Calculated properties

monoclinic Bi3SbGa2Te9 [Cm, #8] was studied in r²SCAN, where its electron effective mass m* equals 0.52 m0.

Within SCAN0, a neutral Mg interstitial in monoclinic MgPb3SnS5 [Cm, #8] (periodic cell with 30 atoms) is found to have a calculated largest spacing between adjacent energy levels near the Fermi level of 1.669 eV and a calculated HOMO-LUMO gap of 1.669 eV.

monoclinic Nb2TeSeS2 [Pm, #6] was studied in rVV10, where its D_calc equals 5.617 g/cc, its nearest-neighbor distance averaged over all atoms equals 2.597 Å, its a-axis length equals 6.054 Å, its b equals 3.429 Å, its unit-cell parameter c equals 13.18 Å and its conventional-cell β equals 99.32 deg.

the (0001) trigonal Ir2In3 surface [P-3m1, #164] (11.0 Å slab) was studied in LDA, where its D(E) averaged from about 0.2 eV below to about 0.2 eV above EF equals 0.553 states/eV per atom.

A Mo dopant on a Ti site (site 1 of 3) in orthorhombic Ti5Si [Cmmm, #65] (substitution level 1/30) was studied in GGA-PBEsol, where its D(E) averaged from about 0.4 eV below to about 0.4 eV above EF equals 1.264 states/eV per atom.

Within r²SCAN, monoclinic Lu4Al3GaC4 [Cm, #8] is found to have an isotropic aggregate VS of 3.372 km s⁻¹ and a Debye temperature from elastic wave velocities of 446.2 K.

orthorhombic Ca2Ni2GaC [Immm, #71] was studied in MACE-MPA-0 (machine-learned potential), where its E_form equals -0.35 eV per atom.

Within BLYP, the (10-10) hexagonal Ti6BP2 surface [P-62m, #189] (5.6 Å slab) (remark: doubtful: it includes the strain energy of another functional's geometry) is found to have a γ_surf of 1.85 J/m².

The (010) surface of Sc6SiS5 [C2/m] (11.0 Å film) was studied in HSE06, where its calculated bandgap equals 0.00 eV.

A Bi dopant on a Pb site (site 2 of 2) in monoclinic Pb4CdTe5 [C2/m, #12] (substitution level 1/12) was studied in SCAN+rVV10 (remark: doubtful: it includes the strain energy of another functional's geometry), where its substitution energy E_sub equals 0.94 eV.

Within LDA, MoF5 [C2/c] is found to have a largest local spin magnetic moment μ_spin of 0.771 μB.

monoclinic La4Pd3PtSi4 [C2, #5] was studied in r²SCAN, where its E_form equals -1.07 eV per atom.

Within N12, the (001) surface of ZrAuGa [Pnma] (11.8 Å film) (remark: doubtful: it includes the strain energy of another functional's geometry) is found to have a γ_surf of 2.12 J/m².

monoclinic Rb2KNaPb4Sb4 [Cm, #8] was studied in r²SCAN, where its harmonic mean of the directional hole effective masses equals 0.317 m0, its isotropic shear modulus μ (Hill approximation) equals 11.28 GPa, its modulus of elasticity (Hill average) equals 28.51 GPa, its max. Γ phonon freq. (computed cell) equals 151.1 1/cm, its ΔE_mix vs. P3m1 RbKPb2Sb2 and P3m1 RbNaPb2Sb2 equals 4.098 meV/atom and its VRH Poisson's ratio equals 0.263.

Within r²SCAN, a Si dopant on a vanadium site in D022 VAl3 (substitution level 1/9) is found to have a D(E) averaged from about 0.4 eV below to about 0.4 eV above EF of 0.396 states/eV per atom.

trigonal AgZnIn [P3m1, #156] was studied in HSE03, where its calculated bandgap equals 0.00 eV.

Within vdW-DF, hexagonal La3IrIn3Sn2 [P-62m, #189] (remark: doubtful: it includes the strain energy of another functional's geometry) is found to have an E_form of -0.61 eV per atom.

Within HSE06, the (110) tetragonal ordered MgSe0.5Te0.5 surface [P4/mmm, #123] (8.6 Å slab) is found to have an ionization potential (IP) of 5.71 eV.

Ge substituting for C (next to 2 Ta and 4 Ti) in TaTi3C4 [Pm-3m] (1 in 16) was studied in N12 (remark: doubtful), where its substitution energy E_sub equals 3.67 eV.

Within HSE06+D3(BJ), a Ta dopant on an As site (6-fold site) in monoclinic As2Se3 [C2/m, #12] (substitution level 1/12) (remark: doubtful: it includes the strain energy of another functional's geometry) is found to have a substitution energy E_sub of -0.58 eV.

Within r²SCAN+D3(BJ)-ATM, a neutral Ca-on-Al antisite defect (5-fold site) in tetragonal Ca2MgZn4Al3 [P-4m2, #115] (30-atom host supercell, chemical potentials taken from the elemental phases) is found to have a formation energy of 1.25 eV.

Cu substituting for Pt in orthorhombic PtSi [Pnma] (6.25% Cu) was studied in BEEF-vdW, where its D(E) averaged from about 0.4 eV below to about 0.4 eV above EF equals 0.278 states/eV per atom.

Within BEEF-vdW, tetragonal Hf2MnIr [P4/mmm, #123] (remark: doubtful) is found to have a D(E) averaged from about 0.2 eV below to about 0.2 eV above EF of 0.238 states/eV per atom and a mean magnitude of the group velocity on the Fermi surface of 2.859 10⁵ m/s.

Within GGA-PBEsol, the (100) surface of MnCu4S5 [I-4] (8.1 Å film) is found to have a work function φ of 5.53 eV.